With r2SCAN+rVV10, we obtain for a surface Al atom (bonded to 3 O, and to 2 Cl of the adsorbate; 0.5 Å above the adsorbate-free surface's top heavy atom) beside reacted Si2Cl6 (split into Cl5Si2 (on Al and O) and Cl (on Al)) on clean α-Al2O3(0001) surface (coverage 0.73 per nm²) (remark: other products may be lower) a shortest Al-O bond distance of 1.71 Å, a largest bond length d(Al–O) of 1.86 Å, a min. Al-Cl bond length (Cl in adsorbate) of 2.39 Å and an Al-Cl bond length to adsorbate (max) of 2.51 Å.
With r²SCAN, we obtain for the (10-13) twin boundary in WC-type TaN a nearest-neighbour N–N spacing (minimum) of 2.48 Å, a shortest nitrogen-tantalum distance of 2.09 Å and a nearest-neighbour Ta–Ta spacing (minimum) of 2.80 Å.
Calculations on CaAg2Ge2 in I4/mmm (r2SCAN structure) with r2SCAN + spin-orbit coupling + Boltzmann transport with a constant relaxation time (remark: the same calculation in r2SCAN missed its lab check on Hall coefficients for a constant mean free path; the mean Hall coefficient's sign depends on the scattering that is assumed) yield an ordinary Hall coefficient R0 at 295 K in a weak field parallel to a (negative for electron-like carriers) of -1.29 ×10⁻¹⁰ m³/C, a low-field ordinary Hall coefficient RH at 295 K for B ∥ c of -0.502 ×10⁻¹⁰ m³/C and a 295 K ordinary Hall coeff. (low field, avg. over directions, − for electrons, + for holes) of -1.02 ×10⁻¹⁰ m³/C.
With GGA-PBEsol, we obtain for an As interstitial (As_i) in CaF2 in Fm-3m (in the lowest form on its migration path) (remark: a rival form or path lies close; not checked against measurements) a lowest eigenvalue of the elastic dipole tensor in charge state -1, with the Fermi level at the VBM (positive for lattice expansion) of 14.3 eV, an intermediate principal double-force moment of the defect (elastic dipole, positive = expansive), charge -1, Fermi level at the top of the valence band of 15.6 eV and a largest eigenvalue of the defect force-dipole tensor at charge -1, with the Fermi level at the valence band edge (positive when the defect expands the lattice) of 30.3 eV.
With scalar-relativistic MP2, we obtain for an isolated neutral N–Ar atom pair (lowest electronic state found, relative to the separate atoms) (remark: not checked against measurements) an interaction energy at a separation of 0.1 Å of 9425.7 eV, an interaction energy at a separation of 0.125 Å of 6628.8 eV, an interaction energy at a separation of 0.15 Å of 4908.3 eV, an interaction energy at a separation of 0.2 Å of 2940.7 eV, an interaction energy at a separation of 0.25 Å of 1872.0 eV and an interaction energy at a separation of 0.3 Å of 1243.5 eV.
With LAK, we obtain for ZrIr3B4 in P63/m (r2SCAN structure) an areal ballistic conductance for transport normal to the (0001) plane of 0.530 ×10¹⁵ S/m², an areal ballistic conductance for transport normal to the (10-10) plane of 0.300 ×10¹⁵ S/m², an areal ballistic conductance for transport normal to the (11-20) plane of 0.300 ×10¹⁵ S/m² and an areal ballistic conductance for transport normal to the (10-11) plane of 0.491 ×10¹⁵ S/m².
Calculations on cleavage of the SbCl2–I bond in gas-phase SbCl2I with PBE0-D3(BJ)//ωB97X-D3(BJ) (remark: not checked against measurements) yield a bond dissociation energy at 0 K of 2.20 eV.
Calculations on a free-standing (210) film of 6 cation layers cut from brookite (Pbca) TiO2 (indexed on a 9.2 × 5.4 × 5.1 Å cell, bare) with r2SCAN+rVV10 (remark: this method missed its lab check) yield an interlayer relaxation between cation layers 1 and 2 relative to the bulk (numbered from the surface, averaged over both faces) of -0.2 %, an interlayer relaxation between cation layers 2 and 3 relative to the bulk (numbered from the surface, averaged over both faces) of -0.5 % and an interlayer relaxation between cation layers 3 and 4 relative to the bulk (numbered from the surface, averaged over both faces) of -0.5 %.
Calculations on CH2CH* → CH2C* + H* on Ru/Si-terminated RuSi(110) with the CsCl structure with r2SCAN+rVV10//rev-vdW-DF2 (remark: not checked against measurements) yield an energy change of the surface reaction, each species adsorbed on its own of 0.10 eV.
Calculations on an O atom (bonded to 2 In and 1 Zn at 1.94 to 2.08 Å) in InGaZnO4 (amorphous, low density, 5.24 g/cm³) (defect-free, quenched sample 7) with r2SCAN with semicore states (remark: such values missed their lab check; a learned potential made the glass) yield a ¹⁷O C_Q of 5.27 MHz.
With r2SCAN with semicore states, we obtain for an In atom (bonded to 6 O at 2.10 to 2.26 Å) in In-Ga-Zn oxide (amorphous, 1:3:2 metal atomic ratio) (defect-free, quenched sample 2) (remark: such values missed their lab check, which had only other elements; a learned potential made the glass) a C_Q (e²qQ/h) of ¹¹⁵In of -172 MHz.
Calculations on a free-standing (101) slab of tetragonal (P42/nmc) HfO2 with 5 cation layers (indexed on a 3.6 × 3.6 × 5.2 Å cell, bare) with r2SCAN on r2SCAN+rVV10 geometries (remark: not checked against measurements) yield a parent-crystal ΔE vs. bulk monoclinic (P21/c) of 147.5 meV per cation.
Calculations on a vdW heterojunction of 1L SnS2 on 1L H-MoTe2 with antiparallel AbA-BaC stacking order (sites lettered from the bottom, anions in capitals, strained to a common lattice) with rev-vdW-DF2 (remark: not checked against measurements; rough, as the gap is nearly or fully closed) yield a potential step (top vacuum minus bottom vacuum) of -236.8 mV, a rigid-layer shear (C) mode frequency of 19.8 1/cm and a rigid-layer breathing mode frequency of 30.8 1/cm.
Calculations on the reaction Al(CO)* + CO(g) → Al(CO)2* at a top Al atom (originally bonded to 4 F and 2 O) on a-AlOF (in a rebuilt form of the surface, 1.39 nm² cell) with r2SCAN+rVV10 (remark: not checked against measurements; a state may be metastable; one site of one small amorphous model) yield a reaction energy of the ligand's uptake of 0.86 eV.
With ωB97M-V//ωB97X-D3(BJ), we obtain for gaseous Si(iBu)F2 (name: difluoro(isobutyl)silicon) a Si(3p) character of the attached electron's orbital at the anion's equilibrium geometry of 42 %, a Si(3s) character of the attached electron's orbital at the anion's equilibrium geometry of 26 %, a C(2p) character of the attached electron's orbital at the anion's equilibrium geometry of 11 %, a F(2p) character of the attached electron's orbital at the anion's equilibrium geometry of 10 %, a portion of the geometry-optimised anion's extra-electron orbital falling outside the shells occupied in the free atoms of 6 % and an RMS radius of the excess-electron orbital in the relaxed anion of 1.9 Å.
Calculations on Ag hopping between interstitial positions in Ta in Im-3m with RPBE on r2SCAN geometries (remark: the same calculation in r2SCAN missed its lab check) yield an E_saddle,max − E_sub of 4.56 eV.
With transition-state theory on r2SCAN+rVV10, we obtain for one NH3 molecule in a-SiO2 (normal density, bond-switching model) (at one cell's bottleneck, in a ring of 7 Si and 7 O atoms, centred 1.94 Å from the nearest atom of the undisturbed glass, closest contact H to O 1.79 Å) (remark: not checked against measurements; the glass is a bond-switching model; may hold only below about 10^1 Pa; uncertain by an order of magnitude or more; a real film may be far more permeable) a log10(P in mol/m/s/Pa) for the given cell, dilute-gas regime, 25 °C of -23.0.
Calculations on a vacancy–Ge defect pair (VSi–GeSi) in 3C-SiC (in the lowest form on its migration path) with r²SCAN (remark: not checked against measurements) yield a P_min (q = 0), lowest principal value of the elastic dipole tensor Pij (P > 0 for expansion) of -22.9 eV, an intermediate principal elastic dipole component, charge 0 (sign convention: positive = expansive) of -11.4 eV and a largest principal value of the elastic dipole tensor in charge state 0 (positive for lattice expansion) of 8.3 eV.
Calculations on the reaction 1/2 F2(g) → F(surface) on Mo(100) slab, initially bare, with F surface coverage of 5.1 atoms per square nanometre (0.79 nm² cell) with r2SCAN+rVV10 (remark: this method missed its lab check; r2SCAN+rVV10's magnetism here may be an artefact) yield a ΔEr averaged over coverage from 0 to this value of -4.59 eV and a ΔEr averaged over the coverage interval starting at 2.5 nm⁻² and ending at this coverage of -4.61 eV.
With r²SCAN, we obtain for an O atom (bonded to 3 In and 1 Ga; 3.15 Å from the defect) at an O vacancy (charge +2; the missing O was bonded to 1 In and 2 Ga; nearest metals Ga at 1.9 Å, In at 2.5 Å, Ga at 2.7 Å, In at 3.4 Å and Ga at 3.5 Å) in amorphous indium gallium oxide with an atomic In:Ga ratio of 1:1 (remark: such values missed their lab check; a learned potential made the glass; includes a lasting rearrangement of the glass; the sign means little, as η is near 1) a ¹⁷O C_Q of 3.01 MHz and a quadrupole asymmetry parameter η of 0.97.
With B2GP-PLYP-D3(BJ)//ωB97X-D3(BJ), we obtain for gaseous InH2Ph (name: dihydrido(phenyl)indium) (remark: not checked against measurements) an ionization energy without geometry relaxation of 9.18 eV, an adiabatic ionization energy of 8.52 eV, a vertical electron affinity of 0.31 eV, an adiabatic electron affinity EA_ad of 0.59 eV and a vertical electron detachment energy of the anion of 1.27 eV.
Calculations on a free-standing α-Ga2O3(0001) thin film (corundum, R-3c, 6 cation layers) (indexed on a 5.0 × 5.0 × 13.4 Å cell, bare) with r2SCAN+rVV10 (remark: this method missed its lab check) yield an interlayer relaxation between cation layers 1 and 2 relative to the bulk (numbered from the surface, averaged over both faces) of -20.5 %, an interlayer relaxation between cation layers 2 and 3 relative to the bulk (numbered from the surface, averaged over both faces) of 2.5 % and an interlayer relaxation between cation layers 3 and 4 relative to the bulk (numbered from the surface, averaged over both faces) of 1.8 %.
Calculations on the gas-phase dissociation GaH(OtBu)⁺ → Ga(OtBu)⁺ + H with ωB97M-V//ωB97X-D3(BJ) (remark: not checked against measurements) yield a dissociation energy (T = 0 K) of 3.10 eV.
Calculations on As substituting for Si (AsSi) in β-Si3N4 (net spin 0 μB at charge -1 and 1 μB at charge -2) with HSE (remark: it has rearranged away from the named sites; one charge is never the lowest (negative U); such values missed their lab check) yield a structural relaxation energy of the q = -1 state from the atomic positions of the q = -2 state of 1.75 eV, a Huang–Rhys factor on the q = -1 potential energy surface, starting from the q = -2 structure of 34, a 1D effective phonon energy ħΩ, charge -1, -1/-2 CCD of 48 meV, a structural relaxation energy of the q = -2 state from the atomic positions of the q = -1 state of 1.38 eV, a Huang–Rhys factor on the q = -2 potential energy surface, starting from the q = -1 structure of 42 and a 1D effective phonon energy ħΩ, charge -2, -1/-2 CCD of 29 meV.
With transition-state theory on rev-vdW-DF2//r2SCAN+rVV10, we obtain for the reaction N-H* + SiH2Cl2 → N-SiH2Cl* + HCl (first ligand exchange) on AlN(10-10) surface terminated by one NH2 per top-layer Al and one H per top-layer N (0.93 nm² cell) (remark: r2SCAN+rVV10 missed its lab check on barriers; a barrierless path may exist; a higher saddle may lie on the way; the saddle may be that of another motion) a log10(rate/s⁻¹) per free site from the gas at 1 Torr, 100 °C of -5.3, a log10(rate/s⁻¹) per free site from the gas at 1 Torr, 200 °C of -4.0, a log10(rate/s⁻¹) per free site from the gas at 1 Torr, 300 °C of -3.1, a log10(rate/s⁻¹) per free site from the gas at 1 Torr, 400 °C of -2.5, a base-10 logarithm of the rate constant (s⁻¹) at 100 °C, with the adsorbed state as the initial state of -2.3 and a base-10 logarithm of the rate constant (s⁻¹) at 200 °C, with the adsorbed state as the initial state of 1.1.
Calculations on Cu on Ga's site in wurtzite GaN in P63mc (in its lowest form at each charge) with HSE (remark: a doubtful electronic state; not checked against measurements) yield a hydrostatic strain-induced shift in formation energy for charge state q = -1 at ΔV/V = -1.5%, with EF at the valence band maximum of 30 meV, a hydrostatic strain-induced shift in formation energy for charge state q = -1 at ΔV/V = +1.5%, with EF at the valence band maximum of -32 meV, a ΔE_form (+2% biaxial strain, (001) plane, q = -1, EF at VBM) of -223 meV, a ΔE_form (-1% strain, uniaxial stress ∥ [100], q = -1, EF at VBM, most stable orientation) of -29 meV and a ΔE_form (+1% strain, uniaxial stress ∥ [100], q = -1, EF at VBM, most stable orientation) of -53 meV.
Calculations on the gas-phase dissociation GaH(OMe)⁺ → GaH + OCH3⁺ (rearranged) with ωB97M-V//ωB97X-D3(BJ) (remark: not checked against measurements) yield a dissociation energy (T = 0 K) of 2.32 eV.
Calculations on the surface reaction CHCHCHCHCHO_ads → CHCHCCHCHO_ads + H_ads on single-crystal Ru(0001) with r2SCAN+rVV10//rev-vdW-DF2 (remark: not checked against measurements) yield an energy change of the surface reaction, each species adsorbed on its own of -0.37 eV.
Calculations on a Ga atom (bonded to 4 O; 3.95 Å from the defect) at an O vacancy (charge +2; the missing O was bonded to 2 In and 2 Zn; nearest metals Zn at 2.3 Å, In at 2.5 Å, Zn at 2.6 Å, In at 3.1 Å and In at 3.3 Å) in In-Ga-Zn oxide (amorphous, 4:2:3 metal atomic ratio) with r²SCAN (remark: such values missed their lab check; a learned potential made the glass) yield a ⁷¹Ga NMR quadrupolar coupling parameter C_Q of 18.6 MHz and a quadrupole asymmetry parameter η of 0.59.
With HSE, we obtain for substitutional W on an In site with added H near the amorphous HfO2/amorphous In3GaZn2O8 interface (6.6 Å into the amorphous In3GaZn2O8 from interface 1) (remark: one site in one model; not checked against measurements) an Eb (positive if bound) vs. interstitial H 6.3 Å into amorphous In3GaZn2O8, EF at the valence band maximum of amorphous In3GaZn2O8 of -0.21 eV, an Eb(H) referenced to H interstitial 6.3 Å inside a-In3GaZn2O8, bound > 0, EF = midgap of a-In3GaZn2O8 of -0.21 eV and an energy to release H to an interstitial site 6.3 Å into amorphous In3GaZn2O8, Fermi level at the CBM of amorphous In3GaZn2O8 of -0.21 eV.
Calculations on an O atom (neighbours Ga at 1.90 Å (which has 5 O), Zn at 1.99 Å (4 O), Zn at 2.03 Å (4 O), In at 2.61 Å (6 O)) in amorphous In-Ga-Zn oxide (In:Ga:Zn = 2:1:3) (defect-free, quenched sample 1) with r²SCAN (remark: not checked against measurements; a learned potential made the glass) yield an initial-state O 1s core-level shift (CLS) from the mean O binding energy in the defect-free film of 0.13 eV.
Calculations on the aqueous equilibrium [TiCl(OH)3(H2O)2] + Cl⁻ + H⁺ ⇌ [TiOCl2(H2O)3] + H2O with r2SCAN-D4/SMD//B3LYP-D4 with 12 explicit outer waters (remark: not checked against measurements, and ωB97M-V/SMD's mean absolute error on binding constants is 1.8 log units) yield a log10(Keq) at T = 25 °C of -0.4.